Computed values

Calculations on CaLa31O32Se8S16 [Pmm2] with DFT (r2SCAN) yield a total magnetic moment per atom of 0.00 μB/atom.